Computed values

IrPtCu₉Al [Imm2, no. 44], -3% (001) biaxial strain / MACE-MPA-0 (machine-learned potential) / average volume per atom: 12 Å³ per atom
HgZn5S3Se3 [P3m1] / Stillinger-Weber (force field) / average volume per atom: 22 Å³ per atom
Si₂CGe [P3m1, no. 156], [112̄0] axis strained uniaxially by +2.4% / PET-OMat-S (machine-learned potential) / average volume per atom: 15 Å³ per atom
Hf₅CN₄ [R3̄m, no. 166] / MACE-MPA-0 (machine-learned potential) / average volume per atom: 12 Å³ per atom
Zn₄AlVO₈ [P2/m, no. 10], [001] axis strained uniaxially by +1.6% / MACE-MPA-0 (machine-learned potential) / average volume per atom: 11 Å³ per atom
double perovskite Cs₂AgInF₆ / DFT (PBEsol) / average volume per atom: 18 Å³ per atom
ReMoSe₄ [P6̄m2, no. 187] / PBE+D3(BJ) / average volume per atom: 19 Å³ per atom
Y₂MoN₂O₂ [P6̄m2, no. 187] / PET-OMat-S (machine-learned potential) / average volume per atom: 14 Å³ per atom
IrFe₇O₁₂ [C2/m, no. 12] / PBE+U / average volume per atom: 11 Å³ per atom
AgPt₇ [Fm3̄m, no. 225] / PET-OMat-S (machine-learned potential) / average volume per atom: 16 Å³ per atom
CaMgFeH₆ [F4̄3m, no. 216] / DFT (PBEsol) / average volume per atom: 8 Å³ per atom
Pb2HfZrO6 [Fm-3m] / DFT (PBEsol) / average volume per atom: 14 Å³ per atom